First-principles data

TiW₂NbS₈ (titanium tungsten niobium sulfide) (P3m1), +2% biaxial strain in the (0001) plane, other dimensions held | PBE+D3(BJ) | average nearest-neighbor distance ⟨dNN⟩ 2.439 Å | shortest bond length from S to its first coordination sphere 2.417 Å | largest S–ligand distance in the first coordination shell 2.467 Å
GeSiN₂O (Cm), -2.25% biaxial strain in the (001) plane, other dimensions held | PBE | average nearest-neighbor distance ⟨dNN⟩ 1.711 Å | shortest bond length from O to its first coordination sphere 1.633 Å | largest O–ligand distance in the first coordination shell 1.769 Å
PtNi₃GeSi₃ (Pm), +2.4% biaxial strain in the (001) plane, other dimensions held | PBE | average nearest-neighbor distance ⟨dNN⟩ 2.367 Å | shortest bond length from Si to its first coordination sphere 2.306 Å | largest Si–ligand distance in the first coordination shell 2.814 Å
Y₂Sc₃N₅ (yttrium scandium nitride) (C2/m), +2.4% shear strain between [001] and [010] | PBE | average nearest-neighbor distance ⟨dNN⟩ 2.258 Å | shortest bond length from Y to its first coordination sphere 2.325 Å | largest Y–ligand distance in the first coordination shell 2.451 Å
PbZnS₂ (lead zinc sulfide) (P3m1), on the lattice of PbCdS2 | PBEsol | average nearest-neighbor distance ⟨dNN⟩ 2.534 Å | average nearest-neighbor distance at the 4-coordinate Zn site 2.459 Å
BiSbSeTe₂, atomically thin sheet, on the lattice of InSbSeTe2 | PBE | average nearest-neighbor distance ⟨dNN⟩ 3.021 Å | geometric thickness (center to center of the outermost atoms) 7.278 Å | average nearest-neighbor distance at the 6-coordinate Bi site 3.073 Å
InGaSe₂ (indium gallium selenide), atomically thin sheet, -0.75% biaxial strain in its plane | PBEsol | average nearest-neighbor distance ⟨dNN⟩ 2.548 Å | geometric thickness (center to center of the outermost atoms) 5.123 Å | shortest bond length from Se to its first coordination sphere 2.495 Å | largest Se–ligand distance in the first coordination shell 2.602 Å
MnFe₃ intermetallic (P4/mmm), +2% biaxial strain in the (110) plane, other dimensions held | PBE | average nearest-neighbor distance ⟨dNN⟩ 2.483 Å | shortest bond length from Fe to its first coordination sphere 2.483 Å | largest Fe–ligand distance in the first coordination shell 2.483 Å
Sc₇InN₈ (scandium indium nitride) (R-3m), +1.12% shear strain between [0001] and [1-100] | PBE | average nearest-neighbor distance ⟨dNN⟩ 2.253 Å | shortest bond length from In to its first coordination sphere 2.300 Å | largest In–ligand distance in the first coordination shell 2.336 Å
YScGaN₃ (yttrium scandium gallium nitride) (Imm2), +3% biaxial strain in the (001) plane, other dimensions held | PBEsol | average nearest-neighbor distance ⟨dNN⟩ 2.229 Å | shortest bond length from Y to its first coordination sphere 2.331 Å | largest Y–ligand distance in the first coordination shell 2.402 Å
Ti2SiGe (Pmmm), -3% uniaxial strain along [001], other dimensions held | PBEsol | average nearest-neighbor distance ⟨dNN⟩ 2.612 Å | shortest bond length from Ge to its first coordination sphere 2.612 Å | largest Ge–ligand distance in the first coordination shell 2.832 Å
BiInO₃ (bismuth indium oxide) (R32), +2.25% shear strain between [1-100] and [11-20] | PBEsol | average nearest-neighbor distance ⟨dNN⟩ 2.220 Å | shortest bond length from Bi to its first coordination sphere 2.284 Å | largest Bi–ligand distance in the first coordination shell 2.480 Å